Calculated properties

Q: What does PBE give for Al7InN4P4 [Cm, #8]?
A: The computed energy band gap is 0.4 eV.

Q: What does HSE06@PBE give for LaYO3 [P3m1, #156]?
A: The computed energy band gap is 5.9 eV.

Q: What does HSE06 give for the Ga2AlAs2Sb(100) surface [I-4m2, #119] (8.4 Å film)?
A: The computed energy band gap is 1.5 eV.

Task: estimate the PBE result for the ordered Ge0.5Si0.5O2(110) surface [C222_1, #20] (5.0 Å film).
Answer: computed energy band gap 4.2 eV